{"formula": "bare W(110) versus amorphous Si3N4 with 4.3 NH2 and 4.3 NH per nm²", "case": "initial uptake of bis(ethylbenzene)molybdenum after the inhibitor trimethoxy(propyl)silane (100 Pa; a layer with a one-molecule gap in each cell wherever it stays), precursor at 10 Pa", "xc": "transition-state theory on optB88-vdW//r²SCAN+rVV10 (no better than guessing on published processes)", "remark": "r2SCAN+rVV10 missed its lab check on sticking probabilities; first steps on ideal surfaces, not a film's selectivity; one patch of a glass that a learned potential made; the slab has a lower form; this approach missed its lab check on selectivity", "decadic logarithm of the uptake rate ratio r(W(110))/r(Si3N4) at 150 °C": 14.7}